[HSE06 ΔSCF on r2SCAN+rVV10 geometries] surface-hydroxylated m-HfO2(-111) (2.3 OH_t and 2.3 OH_br per nm²), Hf atom (in C12H30HfN3; bonded to 3 N and C, and to 2 O of the surface) of the adsorbed product of the step O-H* + Hf(NEt2)4 → O-Hf(NEt2)3* + HNEt2, coverage 0.76 per nm² (remark: not checked against measurements; the product may have lower forms; less sure for a transition metal in a compound): core-level Hf 4f7/2 binding-energy shift (relative to Hf bonded to 4 N in gaseous Hf(NEt2)4) = 0.61 eV